Crystal & Case & Theory & Remark & ¹⁷O principal hyperfine coupling constant (smallest in magnitude) [MHz] & Intermediate-magnitude principal value of the ¹⁷O hyperfine tensor [MHz] & Largest-magnitude principal value of the ¹⁷O hyperfine tensor [MHz] & Core spin-polarisation contribution to A$_{iso}$(¹⁷O) [MHz] \\
\hline
corundum (aluminum oxide) & point defect Ru$_\text{Al}$, charge -2, spin 1/2, about C1 symmetry, nucleus: O with 3 Al at 1.75 to 1.86 Å and 1 Ru at 2.23 Å, 2.23 Å from the atom with the most spin & HSE06 hybrid DFT & this charge is never the stable one & -65.9 & -66.0 & -94.0 & 6.16 \\